Computed values

Q: What does HSE06 hybrid DFT give for a (110)-oriented surface of tetragonal Mo$_8$Ru [I4/mmm, #139] (6.6 Å film)?
A: The average DOS within approximately ±0.2 eV of the Fermi level is 0.782 states/eV per atom.

Q: What does GGA-PBEsol give for a (100)-oriented surface of triclinic Ni$_2$Cu$_{13}$ [P$\bar{1}$, #2] (8.1 Å film)?
A: The average DOS within approximately ±0.2 eV of the Fermi level is 0.465 states/eV per atom.

Q: What does GGA-PBEsol give for a (101) film of Zr$_6$C$_2$N (about 10 Å thick ({301} on the underlying tetragonal axes), with Ge for the outermost C)?
A: The average DOS within approximately ±0.2 eV of the Fermi level is 0.926 states/eV per atom.

Task: estimate the rev-vdW-DF2 result for tetragonal ZrTiPd [P4/mmm, #123].
Answer: average DOS within approximately ±0.2 eV of the Fermi level 0.761 states/eV per atom